First-principles data

RuNbO$_5$ (ruthenium niobium oxide) (space group P2$_1$/c, monoclinic) was studied in HSE06+D3, where its maximum local moment m$_{max}$ equals 1.28 μ_B and its saturation magnetization equals 0.00 T. Within r2SCAN+U, Ti$_2$NbO$_5$ (titanium niobium oxide) (space group P1, triclinic) is found to have a calculated density of 5.10 g/cm³, an E$_{compound}$ − E$_{competing}$ phases of 33 meV/atom and a DOS at E$_F$ of 0.04 per eV per atom. intermetallic LiHfNiAl(210) (space group F$\bar{4}$3m, cubic) (no spin) was studied in r2SCAN, where its vacuum work function equals 3.50 eV. Within r2SCAN, TaWC$_2$ (tantalum tungsten carbide) (space group P6$_3$/mmc, hexagonal) is found to have an atomic volume of 10.7 Å^3/atom. Within r2SCAN, intermetallic CaPtAl$_2$ (space group Cmcm, orthorhombic) is found to have a ΔH$_f$ of -0.93 eV atom⁻¹. Within r2SCAN+U, MgCrF$_5$ (magnesium chromium fluoride) (space group C2/c, monoclinic) is found to have a calculated direct band gap of 3.07 eV. Within r2SCAN, BaIn2Pb2Sb2 (space group R-3m) is found to have an atomic volume of 37.6 Å^3/atom. Within r2SCAN+rVV10, Be$_3$Bi$_2$P$_4$ (beryllium bismuth phosphide) (space group C2/c, monoclinic) is found to have a magnetic moment per atom of 0.00 μB/atom.